DFT results

Formula, Case, Functional, Remark, "Infrared intensity (per cell, summed over both in-plane directions) [km/mol]"
bare Si(001)-2×1, "band of the Si-N stretch of NH2 bonded to Si (mixed with the motion of the slab's own bonds; one mode per cell) at the reacting site after the step NH3(g) → NH2* + H* (at the two atoms of one dimer (bare Si and bare Si)), cell area 2.4 nm²", DFT-PBEsol, "not checked against measurements; the product may have lower forms; rough, from few k-points", 19